## BaSnO2 (Pmmn)
r2SCAN meta-GGA results
ΔE_f: -2.13 eV per atom

## Ge2SbS3 (P-1), neutral Ge vacancy (3-fold site), 36-atom cell
HISS results
D(E) averaged from about 0.4 eV below to about 0.4 eV above E_F: 0.150 states/eV per atom

## MgZnO2 (P4/nmm), Al_Zn, 1 in 8
r2SCAN meta-GGA results
calculated widest gap in the density of states around E_F: 2.548 eV
calculated occupied-unoccupied gap: 0.000 eV
lab value: Mg0.5Zn0.5O (alloy): band gap = 4.5 eV (film, metastable solid solution)

## Ca3Ag8 (Im-3m), Au_Ag (6-fold site), 1 in 32
r2SCAN meta-GGA results
substitution energy E_sub: -0.66 eV

## BaIrRhB2 (I-4m2)
HSE06 hybrid DFT results
remark: doubtful: it includes the strain energy of another functional's geometry
ΔE_f: -0.63 eV per atom

## Mn2Pd9Ag (P4/mmm)
PBEsol+DMFT results
max. long-lived d moment (PM state): 4.112 μB
maximum short-time (τ = 0) d-shell moment: 4.189 μB

## Ni2SnSb (Pmmn), (001) surface, 13.5 Å film
r2SCAN meta-GGA results
mean nearest-neighbour distance: 2.516 Å
distance between the top and bottom atomic planes of the slab: 12.28 Å
minimum atomic pair distance r_min: 2.459 Å

## Sc2ZnAl3 (P63/mmc), Sn_Zn, 1 in 6
HSE06 hybrid DFT results
substitution energy E_sub: 0.23 eV

## Ti10Al3Sb3 (P-62m), neutral V_Sb, 32-atom cell, from the pure elements
r2SCAN meta-GGA results
formation enthalpy: 4.16 eV

## Ga2AlNAs2 (Cm), neutral V_As (next to 1 Al and 3 Ga), 36-atom cell
r²SCAN-L results
D(E) averaged from about 0.4 eV below to about 0.4 eV above E_F: 0.096 states/eV per atom

## Y4AlCl5 (P-1), neutral V_Y (next to 2 Al and 4 Cl), 30-atom cell
DFT (PBEsol) results
D(E) averaged from about 0.4 eV below to about 0.4 eV above E_F: 0.374 states/eV per atom

## ZrS3 (P21/m), Zn substituting for S (site 2 of 3), 1 in 36
rVV10 results
remark: doubtful: the k-mesh, or the interpolation on it, may be too coarse
substitution energy E_sub: 0.56 eV

## Ni5Al2Ge (C2/m), Si substituting for Ge, 1 in 4
PET-OMat-S (machine-learned potential) results
substitution energy E_sub: -0.53 eV

## Rb2CdZn2S4 (C2/m), (010) surface plane, 3.9 Å film
DFT (PBEsol) results
calculated band gap E_g: 2.56 eV

## Sr2Cu4GeP3 (P-4m2), neutral Ge_i, 40-atom cell, from the pure elements
r2SCAN meta-GGA results
formation enthalpy: 3.46 eV

## Co4AgSe8 (F-43m)
r2SCAN meta-GGA results
cell volume per atom: 19.7 Å3/atom